{"formula": "SiO2 on (110) silicon", "case": "O atom (bonded to 2 Si at 1.61 to 1.65 Å with an angle of 153°; 3.2 Å from the defect's centre; 0.4 Å into the amorphous SiO2 from the interface) at interstitial O (charge 0; 0.3 Å into the Si from the interface) in a stack", "xc": "hybrid DFT (HSE06)", "remark": "one small model of the interface", "ground-state O partial charge from intrinsic atomic orbitals [e]": -0.91}
{"formula": "amorphous InGaZnO4 capped with amorphous Al2O3", "case": "O atom (bonded to 1 Ga at 1.81 Å, 1 In at 2.06 Å and 1 Zn at 2.08 Å; 4.4 Å from the defect's centre; 4.9 Å into the amorphous InGaZnO4 from the interface) at a Ga vacancy with added 2 H (charge +1; 2.0 Å into the amorphous InGaZnO4 from the interface) in a stack", "xc": "hybrid DFT (HSE06)", "remark": "one small model of the interface; includes a wider rearrangement of the stack", "ground-state O partial charge from intrinsic atomic orbitals [e]": -0.95}
{"formula": "amorphous ZrO2 on amorphous Al2O3", "case": "O atom (bonded to 4 Zr at 2.07 to 2.78 Å; 3.1 Å from the defect's centre; 5.9 Å into the amorphous ZrO2 from the other interface) at an O vacancy (charge +2; 5.7 Å into the amorphous ZrO2 from the interface) in a stack", "xc": "hybrid DFT (HSE06)", "remark": "one small model of the interface; includes a wider rearrangement of the stack", "ground-state O partial charge from intrinsic atomic orbitals [e]": -0.82}
{"formula": "HfO2/SiO2 on Si0.75Ge0.25(001) strained to Si", "case": "O atom (bonded to 2 Si at 1.59 to 1.66 Å with an angle of 150°; 2.5 Å from the defect's centre; 1.0 Å into the amorphous SiO2 from the Si0.75Ge0.25/SiO2 interface at the channel's upper face) at an O vacancy with added F (charge -1; 0.6 Å into the amorphous SiO2 from the Si0.75Ge0.25/SiO2 interface at the channel's upper face) in a stack", "xc": "hybrid DFT (HSE06)", "remark": "one small model of the interface; the alloy is an ordered stand-in", "ground-state O partial charge from intrinsic atomic orbitals [e]": -0.90}
{"formula": "orthorhombic Hf0.5Zr0.5O2(100) on amorphous SiO2", "case": "O atom (bonded to 1 Si at 1.63 Å, 1 Hf at 2.08 Å and 1 Zr at 2.34 Å; 3.2 Å from the defect's centre; at the interface) at an O vacancy with added F (charge 0; spin moment 1 μB; 0.7 Å into the orthorhombic Hf0.5Zr0.5O2 from the interface) in a stack", "xc": "hybrid DFT (HSE06)", "remark": "one small model of the interface; the alloy is an ordered stand-in", "ground-state O partial charge from intrinsic atomic orbitals [e]": -0.85}
{"formula": "HfO2 on (001) germanium", "case": "O atom (bonded to 2 Hf at 1.94 to 1.98 Å with an angle of 165°; 3.3 Å from the defect's centre; 2.3 Å into the amorphous HfO2 from the interface) at a Ge dangling bond (backed by two Ge and one O) with added F (charge 0; 0.2 Å into the amorphous HfO2 from the interface) in a stack", "xc": "hybrid DFT (HSE06)", "remark": "one small model of the interface", "ground-state O partial charge from intrinsic atomic orbitals [e]": -0.76}
{"formula": "amorphous SiO2 on amorphous InGaZnO4", "case": "O atom (bonded to 1 N at 1.17 Å; bonded to the added N; 1.1 Å into the amorphous InGaZnO4 from the interface) at an O vacancy with added N (charge +5; 0.5 Å into the amorphous InGaZnO4 from the interface) in a stack", "xc": "hybrid DFT (HSE06)", "remark": "one small model of the interface; includes a wider rearrangement of the stack; an unsure alignment; atoms move off their sites; the passivant doesn't stay bonded at the defect", "ground-state O partial charge from intrinsic atomic orbitals [e]": -0.21}
{"formula": "SiO2 on 3C-SiC(001)", "case": "O atom (bonded to 2 Si at 1.60 to 1.63 Å with an angle of 120°; at the interface) in a stack", "xc": "hybrid DFT (HSE06)", "remark": "one small model of the interface", "ground-state O partial charge from intrinsic atomic orbitals [e]": -0.89}
{"formula": "amorphous HfO2 on amorphous InGa3Zn2O8", "case": "O atom (bonded to 1 Ga at 1.86 Å, 1 Hf at 2.08 Å and 1 In at 2.12 Å; 2.1 Å from the defect's centre; 1.8 Å into the amorphous InGa3Zn2O8 from the interface) at a Ga vacancy with added 3 H (charge +3; spin moment 1 μB; 2.4 Å into the amorphous InGa3Zn2O8 from the interface) in a stack", "xc": "hybrid DFT (HSE06)", "remark": "one small model of the interface; includes a wider rearrangement of the stack; an unsure alignment; atoms move off their sites", "ground-state O partial charge from intrinsic atomic orbitals [e]": -0.77}
{"formula": "amorphous InGaZnO4 capped with amorphous HfO2", "case": "O atom (bonded to 1 Zn at 2.06 Å and 3 In at 2.12 to 2.18 Å; 5.3 Å from the defect's centre; 4.7 Å into the amorphous InGaZnO4 from the other interface) at an O vacancy (charge +2; 6.3 Å into the amorphous InGaZnO4 from the interface) in a stack", "xc": "hybrid DFT (HSE06)", "remark": "one small model of the interface; includes a wider rearrangement of the stack; atoms move off their sites", "ground-state O partial charge from intrinsic atomic orbitals [e]": -0.93}
{"formula": "Al2O3 layer on the (0001) surface of GaN", "case": "O atom (bonded to 3 Al at 1.81 to 1.95 Å; 2.6 Å from the defect's centre; 3.1 Å into the amorphous Al2O3 from the interface at the Ga face (0001) of GaN) at an O vacancy (charge 0; 1.1 Å into the amorphous Al2O3 from the interface at the Ga face (0001) of GaN) in a stack", "xc": "hybrid DFT (HSE06)", "remark": "one small model of the interface; the glass has partly ordered", "ground-state O partial charge from intrinsic atomic orbitals [e]": -0.88}
{"formula": "(001)-oriented monoclinic HfO2 on amorphous SiO2", "case": "O atom (bonded to 1 Si at 1.59 Å and 1 Hf at 1.96 Å with an angle of 154°; 3.2 Å from the defect's centre; 1.5 Å into the amorphous SiO2 from the interface) at an O vacancy with added 2 H (charge 0; 1.2 Å into the monoclinic HfO2 from the interface) in a stack", "xc": "hybrid DFT (HSE06)", "remark": "one small model of the interface", "ground-state O partial charge from intrinsic atomic orbitals [e]": -0.82}
{"formula": "SiO2 on Si0.75Ge0.25(110) pseudomorphic to Si", "case": "O atom (bonded to 2 Si at 1.63 to 1.64 Å with an angle of 125°; 2.5 Å from the defect's centre; 1.1 Å into the amorphous SiO2 from the interface) at interstitial H (charge +1; 1.4 Å into the Si0.75Ge0.25 from the interface) in a stack", "xc": "hybrid DFT (HSE06)", "remark": "one small model of the interface", "ground-state O partial charge from intrinsic atomic orbitals [e]": -0.89}
{"formula": "Al2O3/cation-terminated In0.5Ga0.5As(001)", "case": "O atom (bonded to 3 Al at 1.75 to 1.84 Å; 1.7 Å from the defect's centre; 2.2 Å into the amorphous Al2O3 from the interface) at an O vacancy (charge +2; 1.7 Å into the amorphous Al2O3 from the interface) in a stack", "xc": "hybrid DFT (HSE06)", "remark": "one small model of the interface; the alloy is an ordered stand-in", "ground-state O partial charge from intrinsic atomic orbitals [e]": -0.89}
{"formula": "SiO2/Si0.5Ge0.5(001) stack (unstrained substrate)", "case": "O atom (bonded to 2 Si at 1.61 to 1.63 Å with an angle of 136°; 3.3 Å from the defect's centre; 1.4 Å into the amorphous SiO2 from the interface) at a Ge dangling bond (backed by two Si and one Ge) (charge 0; spin moment 1 μB; 0.9 Å into the Si0.5Ge0.5 from the interface) in a stack", "xc": "hybrid DFT (HSE06)", "remark": "one small model of the interface; the alloy is an ordered stand-in", "ground-state O partial charge from intrinsic atomic orbitals [e]": -0.91}
{"formula": "Hf0.5Zr0.5O2/SiO2/Si(001)", "case": "O atom (bonded to 2 Si at 1.64 Å with an angle of 149°; 1.6 Å from the defect's centre; at the Si/SiO2 interface at the channel's lower face) at a Si dangling bond (backed by two Si and one O) (charge 0; spin moment 1 μB; 0.5 Å into the Si from the Si/SiO2 interface at the channel's lower face) in a stack", "xc": "hybrid DFT (HSE06)", "remark": "one small model of the interface", "ground-state O partial charge from intrinsic atomic orbitals [e]": -0.89}